First-principles data

compound, system, functional, remark, result
phosphorus on the silicon site near the interface of nitrided SiO2 on 4H-SiC(11-20), 2.2 Å into the 4H-SiC from interface 1, hybrid DFT (HSE06), one site in one model; one charge is only metastable; this method missed its lab check, +1/-1 CTL referenced to the 4H-SiC VBM 3.41 eV
interstitial C near the interface of Al2O3 on 4H-SiC(0001), "1.7 Å into the amorphous Al2O3 from interface 2, the C face, (000-1), of 4H-SiC against Al2O3, bonded to 1 Al + 2 O at charge 0, bonded to 2 Al + 1 O at charge -4", HISS, one site in one model; includes a wider rearrangement of the stack; its rebonding leaves an atom further out short of a bond; involves a charge that breaks a bond of the interface's own; the defect moves or rebonds away from this site; not converged with the cell's size; the same calculation in HSE06 missed its lab check, 0/-1 CTL referenced to the 4H-SiC VBM 1.34 eV; -1/-2 CTL referenced to the 4H-SiC VBM 1.48 eV